Simulation summary

| Formula | Symmetry | Theory | Remark | Energy of mixing from TaPt2Se5Te and TaPt2S5Te in the Cm structure [meV/atom] |
|---|---|---|---|---|
| TaPt2Se2S3Te | Cm | DFT (PBEsol) | doubtful: it includes the strain energy of another functional's geometry | -27.20 |